DFT results

When CaGe2O5 (Pbam) is calculated with r2SCAN meta-GGA, the bandgap temperature coefficient dE_g/dT at 300 K is -0.85 meV/K, the energy gap shift due to zero-point motion is -670 meV, the vibrational correction to the energy gap at 300 K including zero-point motion is -803 meV, the change in band gap from 0 to 300 K is -133 meV and the average high-frequency dielectric constant ε∞ is 3.60.
When InAlN2 (indium aluminum nitride) (Pmc21, no. 26) is calculated with r2SCAN meta-GGA, the explicit (electron-phonon) part of the temperature derivative of the energy gap at 300 K is -0.30 meV/K, the constant-volume zero-point band-gap renormalisation is -195 meV and the phonon-induced band gap shift at 300 K (fixed lattice, including zero-point motion) is -245 meV.
When cristobalite-like germanium diselenide (I-42d, no. 122) is calculated with r2SCAN meta-GGA, the explicit (electron-phonon) part of the temperature derivative of the energy gap at 300 K is -0.76 meV/K, the constant-volume zero-point band-gap renormalisation is -106 meV and the phonon-induced band gap shift at 300 K (fixed lattice, including zero-point motion) is -273 meV.
When MgHg2CdS4 (magnesium mercury cadmium sulfide) (I-42m, no. 121) is calculated with r2SCAN meta-GGA, the explicit (electron-phonon) part of the temperature derivative of the energy gap at 300 K is -0.19 meV/K, the constant-volume zero-point band-gap renormalisation is -86 meV and the phonon-induced band gap shift at 300 K (fixed lattice, including zero-point motion) is -113 meV.
We ran r2SCAN meta-GGA on AgZn2AlS4 (I-42m) and found that its implicit (volume expansion) part of the temperature derivative of the energy gap at 300 K is -0.08 meV/K, its lattice expansion contribution to the zero-point renormalization of the band gap is -24 meV and its lattice-expansion term of the band-gap renormalisation at 300 K is -34 meV.
When ZnCu2SiTe2S2 (C2, no. 5) is calculated with r2SCAN meta-GGA, the implicit (volume expansion) part of the temperature derivative of the energy gap at 300 K is -0.09 meV/K, the lattice expansion contribution to the zero-point renormalization of the band gap is -21 meV and the lattice-expansion term of the band-gap renormalisation at 300 K is -34 meV.
We ran r2SCAN meta-GGA on HfZrO4 (Cmmm) and found that its bandgap temperature coefficient dE_g/dT at 300 K is -0.51 meV/K, its energy gap shift due to zero-point motion is -537 meV, its vibrational correction to the energy gap at 300 K including zero-point motion is -608 meV, its change in band gap from 0 to 300 K is -71 meV and its average high-frequency dielectric constant ε∞ is 4.50.
We ran r2SCAN meta-GGA on Ag2InAlTe4 (silver indium aluminum telluride) (I-4, no. 82) and found that its bandgap temperature coefficient dE_g/dT at 300 K is -0.23 meV/K, its energy gap shift due to zero-point motion is -41 meV, its vibrational correction to the energy gap at 300 K including zero-point motion is -88 meV, its change in band gap from 0 to 300 K is -47 meV and its average high-frequency dielectric constant ε∞ is 8.50.